{"formula": "C12H18Cl4N2OZn", "sg": "P-1", "xc": "r2SCAN+rVV10 shifted to the HSE06 gap", "refractive index n (λ → ∞)": 1.72, "electronic part of the relative permittivity (ε_el)": 2.96, "optical constant n at 589 nm": 1.75, "long-wavelength Δn": 0.214, "birefringence at 589 nm": 0.237, "Abbe number V_d": 31}
{"formula": "Gd2Ti4O11", "sg": "C2/c, monoclinic", "xc": "r2SCAN shifted to the HSE06 gap", "refractive index n (λ → ∞)": 2.16, "electronic part of the relative permittivity (ε_el)": 4.67, "optical constant n at 589 nm": 2.22, "long-wavelength Δn": 0.063, "birefringence at 589 nm": 0.072, "Abbe number V_d": 28}
{"formula": "Ca3BiP", "sg": "P4/mbm, tetragonal", "xc": "r2SCAN+rVV10 shifted to the HSE06 gap", "refractive index n (λ → ∞)": 3.15, "electronic part of the relative permittivity (ε_el)": 9.94, "optical constant n at 589 nm": 3.97, "long-wavelength Δn": 0.065, "birefringence at 589 nm": 0.178, "direct-transition absorption onset at α = 1 × 10⁴ cm⁻¹ [eV]": 1.25}
{"formula": "C6H7NO2", "sg": "P-1, triclinic", "xc": "r2SCAN+rVV10 shifted to the HSE06 gap", "refractive index n (λ → ∞)": 1.72, "electronic part of the relative permittivity (ε_el)": 2.95, "optical constant n at 589 nm": 1.75, "long-wavelength Δn": 0.290, "birefringence at 589 nm": 0.317, "Abbe number V_d": 32}
{"formula": "RbScSe2", "sg": "P6_3/mmc, hexagonal", "xc": "r2SCAN+rVV10 shifted to the HSE06 gap", "refractive index n (λ → ∞)": 2.38, "electronic part of the relative permittivity (ε_el)": 5.67, "optical constant n at 589 nm": 2.57, "long-wavelength Δn": 0.148, "birefringence at 589 nm": 0.224, "direct-transition absorption onset at α = 1 × 10⁴ cm⁻¹ [eV]": 3.14}
{"formula": "C11H20Cl3GaN2", "sg": "P-1, triclinic", "xc": "r2SCAN+rVV10 shifted to the HSE06 gap", "refractive index n (λ → ∞)": 1.66, "electronic part of the relative permittivity (ε_el)": 2.76, "optical constant n at 589 nm": 1.69, "long-wavelength Δn": 0.103, "birefringence at 589 nm": 0.112, "Abbe number V_d": 41}
{"formula": "Zn2ICl3", "sg": "Pmm2, orthorhombic", "xc": "r2SCAN+rVV10 shifted to the HSE06 gap", "refractive index n (λ → ∞)": 1.89, "electronic part of the relative permittivity (ε_el)": 3.56, "optical constant n at 589 nm": 1.93, "long-wavelength Δn": 0.076, "birefringence at 589 nm": 0.090, "Abbe number V_d": 30}
{"formula": "LiNbO3-type LiUO3", "xc": "r2SCAN+U shifted to the HSE06 gap", "refractive index n (λ → ∞)": 2.06, "electronic part of the relative permittivity (ε_el)": 4.23, "optical constant n at 589 nm": 2.11, "long-wavelength Δn": 0.033, "birefringence at 589 nm": 0.037, "Abbe number V_d": 29}
{"formula": "MgZn2Br6", "sg": "C2/c", "xc": "r2SCAN+rVV10 shifted to the HSE06 gap", "refractive index n (λ → ∞)": 1.90, "electronic part of the relative permittivity (ε_el)": 3.62, "optical constant n at 589 nm": 1.95, "long-wavelength Δn": 0.012, "birefringence at 589 nm": 0.011, "Abbe number V_d": 30}
{"formula": "Cs3TmBi2Se6", "sg": "C2/m, monoclinic", "xc": "r2SCAN+rVV10 shifted to the HSE06 gap", "refractive index n (λ → ∞)": 2.70, "electronic part of the relative permittivity (ε_el)": 7.30, "optical constant n at 589 nm": 3.03, "long-wavelength Δn": 0.214, "birefringence at 589 nm": 0.352, "direct-transition absorption onset at α = 1 × 10⁴ cm⁻¹ [eV]": 2.85}
{"formula": "Y2MgTe4", "sg": "Fd-3m, cubic", "xc": "r2SCAN shifted to the HSE06 gap+SOC", "refractive index n (λ → ∞)": 2.64, "electronic part of the relative permittivity (ε_el)": 6.98, "optical constant n at 589 nm": 3.06, "direct-transition absorption onset at α = 1 × 10⁴ cm⁻¹ [eV]": 2.14, "calculated absorption onset energy minus bandgap [eV]": 1.12, "direct-transition absorption onset at α = 10 × 10⁴ cm⁻¹ [eV]": 2.60}
{"formula": "KPbMnCl5", "sg": "C2/c, monoclinic", "xc": "r2SCAN+U+rVV10 shifted to the HSE06 gap", "refractive index n (λ → ∞)": 1.77, "electronic part of the relative permittivity (ε_el)": 3.13, "optical constant n at 589 nm": 1.81, "long-wavelength Δn": 0.024, "birefringence at 589 nm": 0.025, "Abbe number V_d": 26}
{"formula": "HgAlBr4", "sg": "P-1, triclinic", "xc": "r2SCAN+rVV10 shifted to the HSE06 gap", "refractive index n (λ → ∞)": 2.00, "electronic part of the relative permittivity (ε_el)": 3.99, "optical constant n at 589 nm": 2.09, "long-wavelength Δn": 0.244, "birefringence at 589 nm": 0.330, "Abbe number V_d": 14}
{"formula": "farringtonite-type Co3(PO4)2", "xc": "r2SCAN+U shifted to the HSE06 gap", "refractive index n (λ → ∞)": 1.69, "electronic part of the relative permittivity (ε_el)": 2.84, "optical constant n at 589 nm": 1.71, "long-wavelength Δn": 0.038, "birefringence at 589 nm": 0.041, "Abbe number V_d": 51}
{"formula": "Na2TlBiCl6", "sg": "R3, rhombohedral", "xc": "r2SCAN+rVV10 shifted to the HSE06 gap", "refractive index n (λ → ∞)": 1.89, "electronic part of the relative permittivity (ε_el)": 3.58, "optical constant n at 589 nm": 1.95, "long-wavelength Δn": 0.013, "birefringence at 589 nm": 0.014, "Abbe number V_d": 21}
{"formula": "Ba4Nd4Zn3PtO15", "sg": "P63mc", "xc": "r2SCAN shifted to the HSE06 gap", "refractive index n (λ → ∞)": 2.05, "electronic part of the relative permittivity (ε_el)": 4.19, "optical constant n at 589 nm": 2.09, "long-wavelength Δn": 0.018, "birefringence at 589 nm": 0.020, "Abbe number V_d": 31}
{"formula": "elpasolite Cs2NaLaBr6", "sg": "Fm-3m, cubic", "xc": "r2SCAN+rVV10 shifted to the HSE06 gap", "refractive index n (λ → ∞)": 1.73, "electronic part of the relative permittivity (ε_el)": 2.99, "optical constant n at 589 nm": 1.76, "Abbe number V_d": 33, "direct-transition absorption onset at α = 1 × 10⁴ cm⁻¹ [eV]": 5.59, "calculated absorption onset energy minus bandgap [eV]": 0.08}
{"formula": "CsPbI2Br", "sg": "I4/mcm", "xc": "r2SCAN+rVV10 shifted to the HSE06 gap", "refractive index n (λ → ∞)": 2.21, "electronic part of the relative permittivity (ε_el)": 4.86, "optical constant n at 589 nm": 2.51, "long-wavelength Δn": 0.131, "birefringence at 589 nm": 0.235, "direct-transition absorption onset at α = 1 × 10⁴ cm⁻¹ [eV]": 2.19}
{"formula": "LiZrPdAl", "sg": "F-43m, cubic", "xc": "r2SCAN shifted to the HSE06 gap", "refractive index n (λ → ∞)": 4.36, "electronic part of the relative permittivity (ε_el)": 19.0, "optical constant n at 589 nm": 4.57, "direct-transition absorption onset at α = 1 × 10⁴ cm⁻¹ [eV]": 1.45, "calculated absorption onset energy minus bandgap [eV]": 0.37, "direct-transition absorption onset at α = 10 × 10⁴ cm⁻¹ [eV]": 1.66}
{"formula": "Ti2ICl3", "sg": "Pmn21", "xc": "r2SCAN+U+rVV10 shifted to the HSE06 gap", "refractive index n (λ → ∞)": 1.94, "electronic part of the relative permittivity (ε_el)": 3.78, "optical constant n at 589 nm": 2.02, "long-wavelength Δn": 0.111, "birefringence at 589 nm": 0.170, "Abbe number V_d": 12}
{"formula": "BiZnF5", "sg": "C2/c, monoclinic", "xc": "r2SCAN shifted to the HSE06 gap", "refractive index n (λ → ∞)": 1.61, "electronic part of the relative permittivity (ε_el)": 2.60, "optical constant n at 589 nm": 1.64, "long-wavelength Δn": 0.025, "birefringence at 589 nm": 0.024, "Abbe number V_d": 37}
{"formula": "RbLi2H3", "sg": "I4/mmm, tetragonal", "xc": "r2SCAN shifted to the HSE06 gap", "refractive index n (λ → ∞)": 1.74, "electronic part of the relative permittivity (ε_el)": 3.04, "optical constant n at 589 nm": 1.79, "long-wavelength Δn": 0.028, "birefringence at 589 nm": 0.033, "Abbe number V_d": 22}
{"formula": "K2TbYTe4", "sg": "P2/m, monoclinic", "xc": "r2SCAN+rVV10 shifted to the HSE06 gap", "refractive index n (λ → ∞)": 2.49, "electronic part of the relative permittivity (ε_el)": 6.21, "optical constant n at 589 nm": 2.79, "long-wavelength Δn": 0.168, "birefringence at 589 nm": 0.305, "direct-transition absorption onset at α = 1 × 10⁴ cm⁻¹ [eV]": 2.87}
{"formula": "ScPaS3", "sg": "Cmcm", "xc": "r2SCAN shifted to the HSE06 gap", "refractive index n (λ → ∞)": 4.28, "electronic part of the relative permittivity (ε_el)": 18.4, "optical constant n at 589 nm": 1.58, "long-wavelength Δn": 1.128, "birefringence at 589 nm": 0.214, "direct-transition absorption onset at α = 1 × 10⁴ cm⁻¹ [eV]": 0.84}